{"formula": "WSn3S4Se4", "sg": "R3m", "xc": "rev-vdW-DF2", "DOS near E_F (about ±0.4 eV) [states/eV per atom]": 0.440}
{"formula": "PdCuAl2", "sg": "Fm-3m", "case": "Au substituting for Pd, 1 in 8", "xc": "DFT-HSE06", "DOS near E_F (about ±0.4 eV) [states/eV per atom]": 0.169}
{"formula": "VTa12", "sg": "R-3m, #166", "case": "neutral Vac_{Ta} center (16-fold site), 52-site supercell", "xc": "DFT-PBEsol", "DOS near E_F (about ±0.4 eV) [states/eV per atom]": 0.996}
{"formula": "HfTa3N6", "sg": "P21/m", "case": "S substituting for N (site 6 of 6), 1 in 24", "xc": "r²SCAN+SOC", "DOS near E_F (about ±0.4 eV) [states/eV per atom]": 0.226}
{"formula": "Ag7Au2", "sg": "P-31m, #162", "case": "In_{Ag} center (next to 10 Ag and 2 Au), 1 out of 21", "xc": "r²SCAN+SOC", "remark": "doubtful", "DOS near E_F (about ±0.4 eV) [states/eV per atom]": 0.302}
{"formula": "CuGeAsTe", "sg": "R3m, #160", "case": "neutral V_{Ge} center, 28-site supercell", "xc": "DFT-PBEsol", "DOS near E_F (about ±0.4 eV) [states/eV per atom]": 0.359}
{"formula": "In3Ca9N2", "sg": "P-3m1, #164", "case": "neutral V_{In} center (site 2 of 2), 28-site supercell", "xc": "v2-sregTM", "remark": "doubtful: the average over energy may be far from the value at the Fermi level itself, and can even change the other way", "DOS near E_F (about ±0.4 eV) [states/eV per atom]": 0.665}
{"formula": "In3Gd2Yb", "sg": "P-3m1, #164", "xc": "DFT-HSE06", "DOS near E_F (about ±0.4 eV) [states/eV per atom]": 0.436, "near-E_F spin polarization [%]": 0.51, "largest local magnetic moment (spin contribution) [μ_B]": 7.214}
{"formula": "Sc4SbTe3", "sg": "Cmmm, #65", "xc": "GAM", "DOS near E_F (about ±0.4 eV) [states/eV per atom]": 0.670}
{"formula": "Sn3InAu2", "sg": "P-6m2, #187", "case": "Sb_{Sn} center (site 4 of 4), 1 out of 18", "xc": "DFT-HSE06", "DOS near E_F (about ±0.4 eV) [states/eV per atom]": 0.390}
{"formula": "C14 Laves phase Cd2Yb", "case": "neutral V_{Cd} center (12-fold site), 36-site supercell", "xc": "N12", "DOS near E_F (about ±0.4 eV) [states/eV per atom]": 0.480}
{"formula": "NiCr4InSe8", "sg": "F-43m, #216", "xc": "DFT (LDA)", "remark": "doubtful", "DOS near E_F (about ±0.4 eV) [states/eV per atom]": 0.415, "near-E_F spin polarization [%]": 71.21, "largest local magnetic moment (spin contribution) [μ_B]": 3.197}
{"formula": "MnCu3La2Ge4", "sg": "C222, #21", "case": "Sb_{Ge} center (site 1 of 3), 1 out of 12", "xc": "DFT-r2SCAN", "DOS near E_F (about ±0.4 eV) [states/eV per atom]": 0.294, "near-E_F spin polarization [%]": 12.73, "total spin moment per cell [μ_B]": 12.31, "largest local magnetic moment (spin contribution) [μ_B]": 3.967}
{"formula": "In3Ag2RhLa3", "sg": "P31m, #157", "xc": "BEEF-vdW", "DOS near E_F (about ±0.4 eV) [states/eV per atom]": 0.946}
{"formula": "W3Ti2N5", "sg": "P-6m2, #187", "case": "neutral V_{W} center (site 1 of 2), 40-site supercell", "xc": "SCAN", "DOS near E_F (about ±0.4 eV) [states/eV per atom]": 0.350}
{"formula": "Sr2Ir3O8", "sg": "C2/m", "case": "N substituting for O (site 3 of 3), 1 in 16", "xc": "DFT-PBEsol", "DOS near E_F (about ±0.4 eV) [states/eV per atom]": 0.440, "near-E_F spin polarization [%]": -1.52, "total spin moment per cell [μ_B]": 0.658, "largest local magnetic moment (spin contribution) [μ_B]": 0.159}